First-principles data

We ran r²SCAN+rVV10//rev-vdW-DF2 on Si-terminated hexagonal MoSi2(10-11) with adsorbed MoO2I (remark: the same calculation in rev-vdW-DF2 missed its lab check) and found that its ΔE_ads (negative for stable adsorption) is -5.27 eV and its energy of formation from Mo(s), HI(g), H2O(g) and H2(g) is -3.37 eV.
We ran RPBE-D3//r²SCAN+rVV10 on Zr(NMe2)4 adsorbed on amorphous Al2O3 with 7.2 OH per nm² (adsorbed without dissociation, 0.45/nm²) (remark: not checked against measurements; one small patch, and a learned potential made the glass; the surface is metastable, as it has a lower form; at best metastable, as a reacted form is lower in r2SCAN+rVV10) and found that its binding energy to the surface (negative if bound) is -1.99 eV.
When HBr adsorbed on fluorinated β-Ga2O3(010), with 2.9 terminal F and 8.7 bridging F per nm² (coverage 0.73 per nm², intact) is calculated with r²SCAN+rVV10 (remark: not checked against measurements; the surface is metastable, as it has a lower form; at best metastable, as a reacted form is lower in r2SCAN+rVV10), the binding energy to the surface (negative if bound) is -0.74 eV.
When Si(nPr)Cl3 adsorbed on TiN(111), with a full layer of NH in the places of the next N (adsorbed without dissociation, 1.08/nm²) is calculated with rev-vdW-DF2 (remark: not checked against measurements; an idealized termination), the binding energy to the surface (negative if bound) is -0.56 eV.
When TiCl4 on the hydroxylated (111) surface of cubic bixbyite Y2O3, 3.1 bridging OH nm⁻² (adsorbed without dissociation, 0.52/nm²) is calculated with r²SCAN+rVV10 (remark: not checked against measurements; at best metastable, as a reacted form is lower in r2SCAN+rVV10), the binding energy to the surface (negative if bound) is -3.33 eV.
When HO2 adsorbate on the (101) surface of α-cristobalite SiO2 with a single silanol coverage of 4.9 per nm² (adsorbed without dissociation, 0.61/nm²) is calculated with HSE06-D3//r²SCAN+rVV10 (remark: the same calculation in r2SCAN+rVV10 missed its lab check), the binding energy to the surface (negative if bound) is -0.71 eV.
When (CH3)3SiCl adsorbed on bare Mo(110) (adsorbed without dissociation, 0.89/nm²) is calculated with vdW-DF2 (remark: the same calculation in r2SCAN+rVV10 missed its lab check; at best metastable, as a reacted form is lower in r2SCAN+rVV10), the binding energy to the surface (negative if bound) is -0.48 eV.
We ran vdW-DF2 on WF6 adsorbed on the bare (0001) facet of Ru (adsorbed without dissociation, 0.99/nm²) (remark: the same calculation in r2SCAN+rVV10 missed its lab check) and found that its binding energy to the surface (negative if bound) is -0.37 eV.